Simulation summary

RPBE//r²SCAN+rVV10 predicts that the removal of one surface atom as GeBr2(g) on H-passivated Ge(110) (one H per top Ge atom) in which 6.6 H/nm² have been swapped for Br (1.36 nm² surface cell) (remark: not checked against measurements; an upper bound) has a removal energy at the easiest site found, with any ligands taken from the surface of 0.42 eV.